Computed values

Formula, Symmetry, System, Functional, Remark, Result
In4AsP3, P-43m, "Sb on P's site, an ordered alloy, with the pure elements as reservoirs", r2SCAN+rVV10 with HSE06 band edges, not checked against measurements, formation energy with Fermi level in mid gap 0.57 eV; most stable charge with Fermi level in mid gap 0.00 e
rutile TiO₂, -, "point defect B_Ti, Δμ_i = 0 for all elements, relative to the elemental phases", DFT-HSE06, a hybrid suits this metal reservoir poorly; not checked against measurements, formation energy with Fermi level in mid gap 4.36 eV; most stable charge with Fermi level in mid gap -1 e; formation energy with Fermi level at valence band top (charge +3) 2.23 eV; formation energy with Fermi level at valence band top (charge +2) 3.18 eV; formation energy with Fermi level at valence band top (charge -1) 6.06 eV
beta-Ga₂O₃, #12, "point defect Moᵢ, Δμ_i = 0 for all elements, relative to the elemental phases", rev-vdW-DF2 with HSE06 band edges, a lower state may be missing; an unsure finite-size correction; not checked against measurements, formation energy with Fermi level in mid gap 1.64 eV; most stable charge with Fermi level in mid gap 4 e
Al₇BN₈, #8, "point defect P_B, ordered alloy, elemental reference states for all atomic chemical potentials", DFT-HSE06, not checked against measurements, formation energy with Fermi level in mid gap 0.73 eV; most stable charge with Fermi level in mid gap 2 e; formation energy with Fermi level at valence band top (charge +2) -4.33 eV; formation energy with Fermi level at valence band top (charge 0) 2.34 eV; formation energy with Fermi level at valence band top (charge -2) 10.36 eV
baddeleyite-type HfO₂, -, "point defect Se_O, at the 4e position with 3 Hf and 1 O nearest neighbours, average bond length 2.19 Å, with elemental reservoirs", r2SCAN with HSE06 band edges, not checked against measurements, formation energy with Fermi level in mid gap 6.74 eV; most stable charge with Fermi level in mid gap 0.00 e
Pb₂ZrTiO₆, #160, "point defect Cu_Ti, Δμ_i = 0 for all elements, relative to the elemental phases", rev-vdW-DF2 with HSE06 band edges, not checked against measurements, formation energy with Fermi level in mid gap 7.91 eV; most stable charge with Fermi level in mid gap -2 e
diamond cubic Si, Fd-3m, "interstitial Mo, with the pure elements as reservoirs", r2SCAN with HSE06 band edges, a lower state may be missing; not checked against measurements, formation energy with Fermi level in mid gap 2.28 eV; most stable charge with Fermi level in mid gap 0.00 e
2H-AlN, -, "point defect Mgᵢ, Δμ_i = 0 for all elements, relative to the elemental phases", rev-vdW-DF2 with HSE06 band edges, a lower state may be missing; not checked against measurements, formation energy with Fermi level in mid gap 4.66 eV; most stable charge with Fermi level in mid gap 2 e
zinc-blende AlSb, -, "point defect Feᵢ, Δμ_i = 0 for all elements, relative to the elemental phases", rev-vdW-DF2 with HSE06 band edges, a lower state may be missing; not checked against measurements, formation energy with Fermi level in mid gap 2.17 eV; most stable charge with Fermi level in mid gap 0.00 e
monoclinic As2Se3, P21/c, "interstitial Ta, with the pure elements as reservoirs", rev-vdW-DF2 with HSE06 band edges, a lower state may be missing; not checked against measurements, formation energy with Fermi level in mid gap 0.30 eV; most stable charge with Fermi level in mid gap 1 e
zinc-blende AlAs, -, "point defect Rh_Al, Δμ_i = 0 for all elements, relative to the elemental phases", DFT-HSE06, a hybrid suits this metal reservoir poorly; not checked against measurements, formation energy with Fermi level in mid gap 2.08 eV; most stable charge with Fermi level in mid gap 0.00 e; formation energy with Fermi level at valence band top (charge +1) 1.54 eV; formation energy with Fermi level at valence band top (charge 0) 2.08 eV; formation energy with Fermi level at valence band top (charge -1) 3.35 eV; formation energy with Fermi level at valence band top (charge -2) 5.37 eV
ordered Sc₀.₁₂₅Al₀.₈₇₅N, #8, "point defect Niᵢ, ordered alloy, elemental reference states for all atomic chemical potentials", rev-vdW-DF2 with HSE06 band edges, a lower state may be missing; not checked against measurements, formation energy with Fermi level in mid gap 4.28 eV; most stable charge with Fermi level in mid gap 0.00 e
hexagonal La₂O₃, -, "point defect Auᵢ, Δμ_i = 0 for all elements, relative to the elemental phases", r2SCAN with HSE06 band edges, a lower state may be missing; not checked against measurements, formation energy with Fermi level in mid gap 4.33 eV; most stable charge with Fermi level in mid gap 1 e
tetragonal PbTiO3, P4mm, "Ge on Ti's site, with the pure elements as reservoirs", r2SCAN with HSE06 band edges, not checked against measurements, formation energy with Fermi level in mid gap 5.03 eV; most stable charge with Fermi level in mid gap 0.00 e
rhombohedral Sb₂Te₃, -, "point defect Zn_Sb, Δμ_i = 0 for all elements, relative to the elemental phases", DFT-HSE06, an unsure finite-size correction; not checked against measurements, formation energy with Fermi level in mid gap -0.70 eV; most stable charge with Fermi level in mid gap -1 e; formation energy with Fermi level at valence band top (charge -1) -0.48 eV
3R-MoS₂, -, "point defect N_S, 3a site, 3-fold coordinated by Mo, average neighbour distance 2.40 Å, with elemental reservoirs", DFT-HSE06, not checked against measurements, formation energy with Fermi level in mid gap 1.80 eV; most stable charge with Fermi level in mid gap -1 e; formation energy with Fermi level at valence band top (charge 0) 2.15 eV; formation energy with Fermi level at valence band top (charge -1) 2.47 eV
ZnInGaO₄, #160, "point defect Zr_Ga, Δμ_i = 0 for all elements, relative to the elemental phases", DFT-HSE06, a hybrid suits this metal reservoir poorly; not checked against measurements, formation energy with Fermi level in mid gap -4.66 eV; most stable charge with Fermi level in mid gap 1 e; formation energy with Fermi level at valence band top (charge +1) -6.17 eV
zinc-blende Ge₀.₅Si₀.₅, #216, "point defect Cd_Ge, Δμ_i = 0 for all elements, relative to the elemental phases", r2SCAN with HSE06 band edges, not checked against measurements, formation energy with Fermi level in mid gap 2.27 eV; most stable charge with Fermi level in mid gap -1 e
3C-SiC, -, "point defect Zr_C, Δμ_i = 0 for all elements, relative to the elemental phases", DFT-HSE06, a hybrid suits this metal reservoir poorly; not checked against measurements, formation energy with Fermi level in mid gap 8.23 eV; most stable charge with Fermi level in mid gap 2 e; formation energy with Fermi level at valence band top (charge +4) 5.45 eV; formation energy with Fermi level at valence band top (charge +3) 5.56 eV; formation energy with Fermi level at valence band top (charge +2) 6.00 eV; formation energy with Fermi level at valence band top (charge +1) 7.44 eV
diamond-cubic Ge, -, "point defect Y_Ge, Δμ_i = 0 for all elements, relative to the elemental phases", rev-vdW-DF2 with HSE06 band edges, an unsure finite-size correction; not checked against measurements, formation energy with Fermi level in mid gap 0.74 eV; most stable charge with Fermi level in mid gap -1 e
polar orthorhombic ZrO₂, -, "point defect Cr_Zr, Δμ_i = 0 for all elements, relative to the elemental phases", r2SCAN with HSE06 band edges, not checked against measurements, formation energy with Fermi level in mid gap 5.23 eV; most stable charge with Fermi level in mid gap -1 e
α-quartz GeO₂, #152, "point defect P_O, Δμ_i = 0 for all elements, relative to the elemental phases", rev-vdW-DF2 with HSE06 band edges, not checked against measurements, formation energy with Fermi level in mid gap 3.62 eV; most stable charge with Fermi level in mid gap 1 e
tetragonal perovskite BaTiO₃, -, "point defect Na_Ti, Δμ_i = 0 for all elements, relative to the elemental phases", r2SCAN with HSE06 band edges, the perfect host is probably unstable at 0 K; not checked against measurements, formation energy with Fermi level in mid gap 7.06 eV; most stable charge with Fermi level in mid gap -3 e
cristobalite-like GeSe₂, #122, "point defect Bᵢ, Δμ_i = 0 for all elements, relative to the elemental phases", r2SCAN+rVV10 with HSE06 band edges, a lower state may be missing; not checked against measurements, formation energy with Fermi level in mid gap 1.77 eV; most stable charge with Fermi level in mid gap 0.00 e
cubic SrTiO3, Pm-3m, "interstitial Na, with the pure elements as reservoirs", DFT-HSE06, a lower state may be missing; not checked against measurements, formation energy with Fermi level in mid gap 1.72 eV; most stable charge with Fermi level in mid gap 1 e; formation energy with Fermi level at valence band top (charge +1) 0.05 eV
ferroelectric LiTaO₃, #161, "point defect Si_Li, Δμ_i = 0 for all elements, relative to the elemental phases", rev-vdW-DF2 with HSE06 band edges, not checked against measurements, formation energy with Fermi level in mid gap -1.62 eV; most stable charge with Fermi level in mid gap 3 e
zinc-blende ZnSe, -, "point defect Naᵢ, Δμ_i = 0 for all elements, relative to the elemental phases", r2SCAN with HSE06 band edges, a lower state may be missing; not checked against measurements, formation energy with Fermi level in mid gap -0.21 eV; most stable charge with Fermi level in mid gap 1 e
ordered Ge₀.₂₅Si₀.₇₅, #115, "point defect Pt_Si, ordered alloy, 1c site coordinated by 4 Si (mean distance 2.36 Å), elemental reservoirs", DFT-HSE06, a hybrid suits this metal reservoir poorly; not checked against measurements, formation energy with Fermi level in mid gap 0.35 eV; most stable charge with Fermi level in mid gap 0.00 e; formation energy with Fermi level at valence band top (charge +1) 0.14 eV; formation energy with Fermi level at valence band top (charge 0) 0.35 eV; formation energy with Fermi level at valence band top (charge -1) 1.03 eV
cassiterite (SnO₂), -, "point defect Ba_Sn, Δμ_i = 0 for all elements, relative to the elemental phases", r2SCAN with HSE06 band edges, not checked against measurements, formation energy with Fermi level in mid gap 4.85 eV; most stable charge with Fermi level in mid gap -1 e
rhombohedral YOF, #166, "point defect Hᵢ, Δμ_i = 0 for all elements, relative to the elemental phases", DFT-HSE06, a lower state may be missing; not checked against measurements, formation energy with Fermi level in mid gap 0.64 eV; most stable charge with Fermi level in mid gap 1 e; formation energy with Fermi level at valence band top (charge +1) -2.68 eV; formation energy with Fermi level at valence band top (charge -1) 5.31 eV
3C-GaP, -, "point defect In_Ga, Δμ_i = 0 for all elements, relative to the elemental phases", r2SCAN with HSE06 band edges, not checked against measurements, formation energy with Fermi level in mid gap 0.53 eV; most stable charge with Fermi level in mid gap 0.00 e
Dy₂O₃, #206, "point defect Clᵢ, Δμ_i = 0 for all elements, relative to the elemental phases", DFT-HSE06, a lower state may be missing; the guest may have taken a host atom's site; the guest's 4f shell is frozen; not checked against measurements, formation energy with Fermi level in mid gap 2.05 eV; most stable charge with Fermi level in mid gap -1 e; formation energy with Fermi level at valence band top (charge 0) 3.28 eV; formation energy with Fermi level at valence band top (charge -1) 4.79 eV